We ran r2SCAN+D3(BJ) on a 2D sheet of CuCN₂ (Cmcm, no. 63) (2 layers) (remark: doubtful) and found that its cleaving energy is 0.58 J m⁻².
We ran MACE-MPA-0 (machine-learned potential) on Ni₇Fe₂Y₂La (C2, no. 5) and found that its K0 is 113 GPa.